DFT results

Calculations on an isolated pair of neutral Cs and Ir atoms (lowest electronic state found, relative to the separate atoms) with scalar-relativistic ωB97M-V (remark: not checked against measurements) yield an interaction energy ΔE_int at 0.9 Å of 534.8 eV, an interaction energy ΔE_int at 1 Å of 336.8 eV and an interaction energy ΔE_int at 1.1 Å of 212.5 eV. Calculations on NbSi2 (space group P6222) with r2SCAN + defect scattering theory (remark: not checked against measurements; this defect holds the excess only above a site fraction of about 3e-04 at 400 °C) yield a residual resistivity increase per atomic percent of excess Si in the dilute limit, with Si antisites displaced off-centre from the Nb site accommodating the off-stoichiometry of 58.8 micro-ohm cm. With HSE, we obtain for Mn on Si's site in 4H-SiC (space group P63mc) (4H polytype, charge -1, spin 2, on the quasi-cubic site of Si, about Cs symmetry, nucleus: Si with 4 C at 1.87 to 1.90 Å, 3.05 Å from the atom with the most spin) (remark: the isotropic part lacks core polarization) an isotropic ²⁹Si hyperfine parameter A_iso of -5.85 MHz and an anisotropic ²⁹Si hyperfine constant b (A∥ = a + 2b) of -0.79 MHz. Calculations on sphalerite-type AlN with Zn and Zr occupying 16.7% and 16.7% of the cation sublattice, respectively (cell and ions relaxed to zero stress, single Al32Zn8Zr8N48 SQS cell) with r²SCAN (remark: not checked against measurements) yield a ΔE vs. wurtzite (B4) of 36.8 meV per formula unit. With CCSD(T)//ωB97X-D3(BJ), we obtain for dissociative electron ionisation of an isolated In(O)H molecule into InH⁺, atomic oxygen and 2 outgoing electrons (remark: not checked against measurements) a thermochemical threshold Eth(0 K) of 11.45 eV. With r²SCAN, we obtain for a near-interface oxygen vacancy at SiO2/4H-SiC(11-20) (at a depth of 4.9 Å in amorphous SiO2 from interface 1, 2-fold coordinated by Si) (remark: one site in one model; a metastable level in HSE06; the same calculation in HSE06 missed its lab check) a (+1/0) charge transition level above the VBM of 4H-SiC of 0.31 eV. Calculations on layered hexagonal (held flat) ZnO with Mg on 41.7% of the cation sites (stress-free, one quasi-random Zn28Mg20O48 cell) with r2SCAN+rVV10 (remark: not checked against measurements) yield an a lattice parameter of 3.447 Å and a cell length c of 4.306 Å. Calculations on the 8-formula-unit perovskite CaTiO3 cell containing 2 Nb in place of Ti and 1 vacant Ca site (most favorable arrangement found, P1 symmetry, no external stress) with r2SCAN+rVV10 (remark: not checked against measurements) yield a normalized projection of the VBM onto O atoms of 0.96, a Ti weight at the conduction band minimum (CBM) of 0.75, a Nb weight at the conduction band minimum (CBM) of 0.17 and an O weight at the conduction band minimum (CBM) of 0.06. Calculations on the protolytic elimination of HF from WOF4 + HCl to form WOClF3 in the gas phase with ωB97M-V//ωB97X-D3(BJ) (remark: this method missed its lab check on transition metals' reaction enthalpies) yield a heat of reaction ΔH at 298 K of 29.2 kJ mol⁻¹, a molar Gibbs energy change on reaction at 100 °C and a pressure of 1 bar of 25.8 kJ mol⁻¹, a molar Gibbs energy change on reaction at 200 °C and a pressure of 1 bar of 24.9 kJ mol⁻¹, a molar Gibbs energy change on reaction at 300 °C and a pressure of 1 bar of 23.9 kJ mol⁻¹ and a molar Gibbs energy change on reaction at 400 °C and a pressure of 1 bar of 23.0 kJ mol⁻¹. With HSE, we obtain for Ag on Si's site in diamond cubic Si (space group Fd-3m) (charge -2, spin 1/2, about C1 symmetry, nucleus: Si with 4 Si at 2.36 to 2.37 Å, 3.85 Å from the atom with the most spin) (remark: the isotropic part lacks core polarization) an isotropic ²⁹Si hyperfine parameter A_iso of -32.6 MHz and an anisotropic ²⁹Si hyperfine constant b (A∥ = a + 2b) of -4.11 MHz. With GGA-PBEsol, we obtain for GaN in the NaCl (B1) structure containing 25% zinc and 25% zirconium on the metal sites (cell and ions relaxed to zero stress, single Ga24Zn12Zr12N48 SQS cell) (remark: the same calculation in r2SCAN+rVV10 missed its lab check) a ΔE vs. wurtzite (B4) of 350.6 meV per formula unit. With r²SCAN, we obtain for Cu_Al at the Σ3 (112)[1-10] STGB in CsCl-type IrAl (one Al atom replaced by solute per 0.88 nm² of GB, 1.3 Å from the boundary plane) (remark: not checked against measurements) an energy of the segregated solute minus that of the solute on a substitutional site in bulk IrAl of -0.13 eV. Calculations on PdY (space group Cmcm) (r2SCAN-optimized geometry with lattice parameters a < c < b) with HSE yield a ballistic conductance per unit area across the (111) plane of 0.659 ×10¹⁵ S/m². Calculations on 2H-stacked WS2 (P63/mmc) in which vanadium substitutes for 4.17% of the tungsten atoms (impurity density 7.7×10²⁰ cm⁻³) (bulk layered structure, periodically repeated neutral impurities, r2SCAN+rVV10 lattice of the pure host, spin-orbit coupling not included) with r2SCAN on r2SCAN+rVV10 geometries (remark: not checked against measurements) yield a hole Fermi energy measured down from the top of the valence band of 0.390 eV and an εc − εF of 1.485 eV. With DD-RSH-CAM, we obtain for a vanadium substitutional on Ga in zincblende gallium monophosphide (remark: less sure for a partly filled d or f shell; this method missed its lab check) a (0/-1) CTL above the VBM of 1.62 eV and a (0/-1) CTL below the CBM of 0.70 eV. Calculations on an O vacancy (charge +2; 1.5 Å into the monoclinic HfO2 from the interface; nearest its centre are O at 1.9 Å, Hf at 2.3 Å and Hf at 2.3 Å) in a stack of m-HfO2(001) on a-SiO2 with PBEsol on HSE06 geometries (remark: atoms' shifts narrowly missed their lab check; one small model of the interface) yield a mean defect-induced chemical shift of the oxygen 1s binding energy (initial state, 2 atoms at 3.5 Å from the defect centre) of 0.65 eV, an initial-state O 1s XPS shift produced by the defect at a single atomic site 3.6 Å from its center of 0.59 eV and an initial-state Hf 4f XPS shift produced by the defect at a single atomic site 3.9 Å from its center of 0.42 eV. Calculations on an inhibitor layer of phenol (bound by phenol → C6H5O* + ½ H2) on Cu(111) (clean surface) (supercell area of 1.48 nm²) with optB88-vdW//r2SCAN+rVV10 (remark: r2SCAN+rVV10 missed its lab check on layers' densities and losses; the full layer is bonded otherwise than a lone molecule) yield a coverage at saturation, defined by site exhaustion or by further molecules gaining over 0.5 eV less than the first of 5.4 molecules per nm². With ωB97M-V//ωB97X-D3(BJ), we obtain for Co-atom loss from Co(SiH3)⁻ to give SiH3⁻ in the gas phase (remark: not checked against measurements; the double hybrid and the other functionals disagree; a ground state's spin is unsure) a 0 K dissociation energy of 1.97 eV. With r²SCAN, we obtain for an O atom (bonded to 3 In; to 4 In without the defect; 2.53 Å from the defect) at interstitial H (charge -1; as a hydroxyl; nearest metals Ga at 2.5 Å, Ga at 2.6 Å, In at 2.7 Å, In at 2.7 Å and In at 2.8 Å) in non-crystalline In–Ga–Zn oxide with [In]:[Ga]:[Zn] = 2:1:1 (remark: not checked against measurements; a learned potential made the glass; metals trap two of the electrons, and in HSE06 such forms are almost never as stable as charge +1; includes a lasting rearrangement of the glass; without the cell's charged background, about 0.2 eV higher per unit of positive charge; with the core hole its sign may differ) an initial-state oxygen 1s core-electron binding energy minus its mean value in the film without defects of -0.32 eV and a ΔEB(O 1s, initial state) with respect to the same site in the defect-free cell of -0.08 eV. Calculations on Bi substituting for Sn in free-standing monolayer 1T-SnSe2 with rev-vdW-DF2 (remark: a lower bound, as the guest's own compounds aren't counted; not checked against measurements) yield a zero-charge defect formation energy, tin-rich growth conditions, solid Bi as reference phase of 0.88 eV and a zero-charge defect formation energy, selenium-rich growth conditions, solid Bi as reference phase of 0.07 eV. With HISS, we obtain for an O vacancy near the interface of amorphous Al2O3 on amorphous InGaZn4O7 (0.2 Å into the amorphous InGaZn4O7 from interface 2, total charge +1, reaction: H in the O vacancy → the vacancy + H on a nearby anion) (remark: one path at one site in one model; may include a change elsewhere in the stack; the end differs between HSE06 and r2SCAN; not checked against measurements) a reverse energy barrier of 2.20 eV and a ΔE_rxn of -0.39 eV. With r2SCAN + harmonic transition-state theory, we obtain for a-Al2O3/a-InGaZnO4 interface with a nearby oxygen vacancy (0.7 Å into the amorphous InGaZnO4 from interface 2, total charge +2, reaction: H in the O vacancy + H on a nearby anion → the vacancy + H2) (remark: one path at one site in one model; may include a change elsewhere in the stack; only H's modes are counted, with one too many at the saddle; no tunnelling; not checked against measurements) a KIE (kH/kD) of the forward reaction at 125 °C of 2.2, a KIE (kH/kD) of the forward reaction at 400 °C of 1.4, a deuterium kinetic isotope effect (kH/kD) for the backward reaction at 125 °C of 1.6 and a deuterium kinetic isotope effect (kH/kD) for the backward reaction at 400 °C of 1.4. With RPBE//rev-vdW-DF2, we obtain for the loss of one O atom from adsorbed CH3CO to the Mo(111) surface, leaving CH3C* and O* an Ea from the adsorbed reactant of 0.64 eV. Calculations on ordered Mg0.75Hg0.25 (space group R32) (geometry optimized at the r²SCAN level) with GGA-PBEsol yield a ρ₀λ product along a (constant mean free path approximation) of 16.1 ×10⁻¹⁶ Ω m², a ρλ along the c axis at constant λ of 17.2 ×10⁻¹⁶ Ω m² and a ρ0λ from the directionally averaged conductivity in the constant-mean-free-path approximation of 16.5 ×10⁻¹⁶ Ω m².